AM05 run on Ta-Ag-Al compound TaAg2Al5 in I4/mmm, no. 139 finished: density of electronic states g(E) within roughly 0.2 eV on either side of the Fermi level = 0.318 states/eV per atom
r2SCAN run on C4Hf5O in R-3m, no. 166, -3% uniaxial strain along [11-20], other dimensions held finished: density of electronic states g(E) within roughly 0.2 eV on either side of the Fermi level = 0.262 states/eV per atom, σ (uniaxial, tension positive) = -15.65 GPa
r²SCAN+rVV10 run on magnesium palladium phosphide (Mg3Pd3P4) in P-43m, no. 215 (remark: doubtful) finished: density of electronic states g(E) within roughly 0.2 eV on either side of the Fermi level = 0.469 states/eV per atom
optB88-vdW run on Ba-Hg-Bi compound BaHg2Bi4 in Cmmm, no. 65 (remark: doubtful) finished: density of electronic states g(E) within roughly 0.2 eV on either side of the Fermi level = 0.461 states/eV per atom
PBEsol run on TiPtSi2 in Pmmm finished: density of electronic states g(E) within roughly 0.2 eV on either side of the Fermi level = 0.544 states/eV per atom, Fermi velocity averaged over the Fermi surface = 4.472 10⁵ m/s, Voigt–Reuss–Hill shear modulus = 34.31 GPa, Young's modulus (Voigt–Reuss–Hill average) = 96.68 GPa, Poisson's ratio (Hill) = 0.409, longitudinal sound speed in the polycrystalline material = 5.000 km s⁻¹
r2SCAN run on Hf-Zr-Zn compound Hf3Zr5Zn2 in Amm2, no. 38 finished: density of electronic states g(E) within roughly 0.2 eV on either side of the Fermi level = 1.063 states/eV per atom
TPSS run on Mg-Co-Sn compound Mg2CoSn in P63/mmc, no. 194 finished: density of electronic states g(E) within roughly 0.2 eV on either side of the Fermi level = 0.566 states/eV per atom
revTPSS run on TiCuPt3Al in Amm2 finished: density of electronic states g(E) within roughly 0.2 eV on either side of the Fermi level = 0.590 states/eV per atom
HSE06 run on hcp copper finished: density of electronic states g(E) within roughly 0.2 eV on either side of the Fermi level = 0.245 states/eV per atom, Fermi velocity averaged over the Fermi surface = 13.39 10⁵ m/s
LDA run on Pt-In compound Pt3In in I4/mmm, no. 139, +0.8% uniaxial strain along [110] finished: density of electronic states g(E) within roughly 0.2 eV on either side of the Fermi level = 0.854 states/eV per atom, Fermi velocity averaged over the Fermi surface = 3.388 10⁵ m/s, strain energy = 0.457 meV per atom, σ (uniaxial, tension positive) = 1.190 GPa
WC run on Ti-W-Al compound Ti2WAl2 in P4/mbm, no. 127 finished: density of electronic states g(E) within roughly 0.2 eV on either side of the Fermi level = 0.748 states/eV per atom
r2SCAN run on AlGa2N2P in P3m1, no. 156 finished: density of electronic states g(E) within roughly 0.2 eV on either side of the Fermi level = 0.058 states/eV per atom
vdW-DF3-opt1 run on La-Zn-Hg compound La3Zn2Hg4 in C2/m, no. 12, on the lattice of La3Zn2In4 finished: density of electronic states g(E) within roughly 0.2 eV on either side of the Fermi level = 0.966 states/eV per atom
r2SCAN run on yttrium gallium lead silicide (YGaPbSi) in P4/mmm, no. 123 finished: density of electronic states g(E) within roughly 0.2 eV on either side of the Fermi level = 0.435 states/eV per atom
r2SCAN run on Mg2TiPb in P4/mmm finished: density of electronic states g(E) within roughly 0.2 eV on either side of the Fermi level = 0.595 states/eV per atom, Fermi velocity averaged over the Fermi surface = 3.936 10⁵ m/s, Voigt–Reuss–Hill shear modulus = 45.04 GPa, Young's modulus (Voigt–Reuss–Hill average) = 110.5 GPa, elastic stiffness coefficient c11 = 122.0 GPa, elastic stiffness coefficient c12 = 51.60 GPa
HSE06 run on OSSb in I4/mmm, no. 139, at 6 GPa finished: density of electronic states g(E) within roughly 0.2 eV on either side of the Fermi level = 0.034 states/eV per atom